First-principles data

[RPBE] interfacial F in the Al(111)/Ti-TiN(111) coincidence interface (Ti-terminated TiN), one solute atom per 0.90 nm², matched at 13:12 surface cells, rotated by 16.1°, TiN strained by -1.7% and -1.7% (remark: not checked against measurements; an idealized interface, with no sites tried inside the TiN): segregation energy from its most stable form, off the lattice sites beside an empty Al site, in bulk Al (negative if bound) (most stable site) = -0.72 eV
[r2SCAN] F at the Σ11 (113)[1-10] symmetric tilt grain boundary in fcc Al, one solute atom per 0.93 nm² (remark: this method missed its lab check): segregation energy from its most stable form, off the lattice sites beside an empty Al site, in bulk Al (negative if bound) (most stable site) = -0.54 eV